second intermediate in the cleavage of the Si–Ge bond of the SiGe cluster model SiH(OH)2-GeH3 by NH2O⁻ in aqueous solution, 3 further explicit waters, etchant at 1 mol/L, associative path; at this point: with the bond broken and a new group on the center by B3LYP-D4/C-PCM → silicon–germanium separation along the bond to the leaving group 4.341 Å
Si-Ge bond oxidation intermediate of Si(GeH3)(OH)2-GeH3 (cluster model of SiGe) with HO2⁻ in aqueous solution, 2 further explicit waters, etchant at 1 mol/L, multistep oxidation; at this point: adduct by B3LYP-D4/C-PCM → silicon–germanium separation along the bond to the leaving group 2.528 Å
aqueous Si(OH)2-Ge on an edge of a ten-atom cage cut from silicon and capped with H, as on a (100) face, with Si elsewhere, before the bond indicated by the dash is attacked by B3LYP-D4/C-PCM → silicon–germanium separation along the bond to the leaving group 2.400 Å
the second transition state in the aqueous cleavage of the Si-Ge bond of SiH2(GeH3)-GeH3 (a cluster model of SiGe) by HF, 1 further explicit water, etchant at 1 mol/L, associative path; at this point: Si-Ge breaks and H transfer by B3LYP-D4/C-PCM → silicon–germanium separation along the bond to the leaving group 2.903 Å, magnitude of the imaginary frequency ν‡ 291 1/cm
first intermediate in the aqueous cleavage of the Si-Ge bond of Si(OH)3-GeH3 (a cluster model of SiGe) by HF2⁻ with NH4⁺, 3 further explicit waters, etchant at 1 mol/L, its parts already together, associative path; at this point: adduct by B3LYP-D4/C-PCM → silicon–germanium separation along the bond to the leaving group 2.401 Å, Si–F bond distance (new bond) 1.760 Å, entering group–reaction centre–leaving group bond angle 90 deg
first transition state of Si-Ge bond breaking in the wet etching of SiGe by aqueous OH⁻ (cluster model SiH2(GeH3)-GeH3), 6 further explicit waters, etchant at 1 mol/L, associative path; at this point: Si-O forms by B3LYP-D4/C-PCM → silicon–germanium separation along the bond to the leaving group 2.388 Å, magnitude of the imaginary frequency ν‡ 125 1/cm, Si-O distance (forming bond) 2.290 Å, ∠(incoming group···central atom–leaving group) 82 deg
the fifth transition state in the aqueous cleavage of the Si-Ge bond of Si(OH)F2-GeH3 (a cluster model of SiGe) by HF2⁻, 3 further explicit waters, etchant at 1 mol/L, associative path; at this point: H transfer by B3LYP-D4/C-PCM → silicon–germanium separation along the bond to the leaving group 5.207 Å, magnitude of the imaginary frequency ν‡ 539 1/cm
the second transition state in the aqueous cleavage of the Si-Ge bond of Si(GeH3)(OH)2-GeH3 (a cluster model of SiGe) by F⁻, no further explicit waters, etchant at 1 mol/L, associative path; at this point: Si-Ge breaks by B3LYP-D4/C-PCM → silicon–germanium separation along the bond to the leaving group 2.996 Å, magnitude of the imaginary frequency ν‡ 80 1/cm